{"formula": "KRh2P2", "sg": "I4/mmm", "case": "r²SCAN geometry", "xc": "LAK", "Fermi velocity averaged over the Fermi surface [×10⁵ m/s]": 6.12}
{"formula": "Hf0.5Zr0.5O2:Zn (Pca2₁, 3.12% cation-site substitution, 1.56% of O sites vacant for charge balance)", "case": "0 GPa, Zr16Hf15ZnO63 quasirandom supercell, single configuration, single domain, 1-axis on the long axis, 3-axis on the polarization vector as defined from cubic fluorite", "xc": "r2SCAN+rVV10", "remark": "not checked against measurements", "C44 [GPa]": 85, "C55 [GPa]": 84, "C66 [GPa]": 121}